Calculated properties

We ran ωB97M-V//ωB97X-D3(BJ) on electron-impact dissociative attachment of SeO2Cl2 gas forming SeOCl2 and O⁻ (remark: not checked against measurements) and found that its thermochemical threshold Eth(0 K) is 0.66 eV.
We ran B3LYP-D4/C-PCM on the first intermediate in the aqueous cleavage of the Si-O bond of Si(CH3)(OH)2-OSiH3 (a cluster model of a low-k organosilicate) by HF with acetic acid (3 further explicit waters, etchant at 1 mol/L, its parts already together, associative path; at this point: adduct) and found that its Si–O distance to the leaving group is 1.753 Å, its new Si–F bond length is 1.883 Å and its angle between the newly bound group and the leaving group at the reaction center is 175 °.
When AlHBr2* dissociation to AlHBr* + Br* on the Al3Sc(111) surface exposing both Al and Sc is calculated with RPBE//rev-vdW-DF2 (remark: this method puts whole depositions too far uphill), the reaction energy at infinite separation of the adsorbed species is -0.36 eV.
We ran r2SCAN on Cu in Fm-3m (uniaxial tension along [111] superimposed on a constant hydrostatic tensile stress of 2 GPa, other stress components relaxed, stress and strain relative to the hydrostatic state) (remark: past the first instability in r2SCAN) and found that its length of the most stretched Cu–Cu bond at 12.5% tensile strain is 2.737 Å, its length of the most stretched Cu–Cu bond at 15% tensile strain is 2.779 Å, its length of the most stretched Cu–Cu bond at 15.6% tensile strain is 2.790 Å, its length of the most stretched Cu–Cu bond at 16.2% tensile strain is 2.800 Å, its length of the most stretched Cu–Cu bond at 17.5% tensile strain is 2.822 Å and its length of the most stretched Cu–Cu bond at 20% tensile strain is 2.865 Å.
We ran RPBE on V_C in rock salt TiC in Fm-3m (remark: not checked against measurements) and found that its relaxation volume ΔV_rel is 0.9 Å³, its rate of change of formation energy with (001) in-plane biaxial tensile strain is -19 meV/% and its slope of defect formation energy vs. axial tensile strain, uniaxial stress in the [100] direction is -8 meV/%.
We ran RPBE//r²SCAN+rVV10 on the ligand transfer O* + SiF4 → O-SiF3* + F*, which hands F to a top Hf atom (originally bonded to 5 O) on bare amorphous HfO2 (1.19 nm² cell) (remark: not checked against measurements; a ligand has nearly transferred in the adsorbed state; one patch of a glass that a learned potential made) and found that its adsorption energy E_ads prior to reaction, with negative values for exothermic adsorption is -1.09 eV.
When gaseous IrI2 is calculated with ωB97M(2)//PBE0-D3(BJ) (remark: spin-orbit coupling is treated only roughly), the broken-symmetry (BS) doublet energy referenced to the quartet is 50.5 kJ/mol.
We ran r²SCAN + SOC + Boltzmann transport with a constant mean free path on LaZn2 in Imma (at the r2SCAN equilibrium geometry, lattice constants ordered a < c < b) (remark: not checked against measurements) and found that its transverse Lorentz-force magnetoresistance Δρ/ρ (mean over three axes, B × MFP = 100 T nm) is 2.2 %, its transverse Lorentz-force magnetoresistance Δρ/ρ (mean over three axes, B × MFP = 1000 T nm) is 53 %, its longitudinal orbital magnetoresistance Δρ/ρ at Bℓ = 100 T nm, averaged over three axes is 1.2 % and its longitudinal orbital magnetoresistance Δρ/ρ at Bℓ = 1000 T nm, averaged over three axes is 28 %.
We ran HSE06 (partly with r²SCAN force constants) + T-matrix and Boltzmann transport on Au on Sn's site in rutile SnO2 in P42/mnm (charge +1, no free-carrier scattering, 1e20 defects/cm³) (remark: the same calculation in r2SCAN missed its lab check on dopants that give free carriers; the defect's scattering is probably a little low) and found that its average inverse phonon lifetime due to defects at 1.5 THz is 0.69 ns⁻¹, its average inverse phonon lifetime due to defects at 2 THz is 2.2 ns⁻¹, its average inverse phonon lifetime due to defects at 3 THz is 13 ns⁻¹, its average inverse phonon lifetime due to defects at 4 THz is 41 ns⁻¹, its average inverse phonon lifetime due to defects at 6 THz is 51 ns⁻¹ and its average inverse phonon lifetime due to defects at 8 THz is 73 ns⁻¹.
We ran optB88-vdW//r²SCAN+rVV10 on the reaction [C4H11O3P]* + Ru(tmm)(CO)3 → [C4H11O3P]Ru(tmm)(CO)2* + CO (Ru(tmm)(CO)3 = tricarbonyl(trimethylenemethane)ruthenium) at a full inhibitor layer of butylphosphonic acid (bound by BuPO3H2 → PC4H10O3* + ½ H2; 5.7 per nm²), less one molecule per cell, on pristine Ru(0001) (A = 1.57 nm² per cell) (remark: not checked against measurements; from a constrained structure, not a true saddle; the reference layer relaxed to a lower form) and found that its ETS relative to the separated reactants is 3.49 eV and its reaction barrier from the adsorbed state is 4.10 eV.
When MoO2Cl2 adsorbed on a full inhibitor layer of methanesulfonic acid (bound by MeSO3H + OH* → CH3SO3* + H2O; 3.4 per nm²) on a-SiO2 (4.1 OH/nm²) (A = 1.45 nm² per cell) is calculated with r²SCAN+rVV10 (remark: not checked against measurements; one patch of a glass that a learned potential made; the slab has a lower form), the molecular E_ads, negative for exothermic adsorption is -0.63 eV.
When a single N atom on freestanding pristine 1L h-BN (activated complex for permeation) is calculated with r²SCAN+rVV10 (remark: bonds of the sheet break open; changing places with one of the sheet's atoms may be far easier; changing places with one of the sheet's atoms is probably far easier), the out-of-plane distance from the sheet's midplane is 0.98 Å, the q_Bader(N) is -1.14 e, the magnetic moment in the PAW sphere of N is 0.31 μB, the shortest distance from the guest N to the sheet's N is 1.36 Å, the shortest distance between the guest N and the B atoms of the sheet is 1.44 Å and the maximum atomic displacement in the sheet is 1.68 Å.
When an O atom (neighbours Zn at 1.87 Å (which has 4 O), Zn at 1.97 Å (5 O), In at 2.04 Å (6 O)) in a-InGaZnO4 (melt-quench model no. 7, without defects, 1 eV smearing, energy calibration from the experimental ZnO peak position) is calculated with r²SCAN with a full core hole (remark: not checked against measurements; a learned potential made the glass), the σ_peak (O K-edge absorption, 1st of 3 peaks) is 0.72 Mb, the O K-edge absorption cross section at the 2nd of 3 peaks is 0.88 Mb and the σ_abs at the 3rd of 3 O K-edge peaks is 0.89 Mb.
When the first intermediate in the aqueous cleavage of the Si-N bond of Si(OH)3-NHSiH3 (a cluster model of silicon nitride) by HF2⁻ with NH4⁺ (3 further explicit waters, etchant at 1 mol/L, its parts already together, associative path; at this point: adduct) is calculated with B3LYP-D4/C-PCM, the Si–N distance to the leaving group is 1.730 Å, the new Si–F bond length is 1.781 Å and the angle between the newly bound group and the leaving group at the reaction center is 88 °.
When the reaction O(surface) + Br2(g) → 2 Br(surface) + 1/2 O2(g) on anatase-phase TiO2(101) slab, bare at the start, after O → 2 Br replacement at 0.9 O sites per nm² (surface area of 1.16 nm² per cell) is calculated with RPBE//r²SCAN+rVV10 (remark: not checked against measurements), the average ΔE of reaction over the coverage range from zero to the present coverage is 1.07 eV.
We ran PBE0-D3(BJ)//ωB97X-D3(BJ) on gas-phase H2 oxidative addition to the (acac)Ir fragment giving (acac)IrH2 (acac: acetylacetonate) (remark: the same calculation in ωB97M-V missed its lab check on transition metals' reaction enthalpies) and found that its H(products) − H(reactants) at 298 K is -194.0 kJ/mol.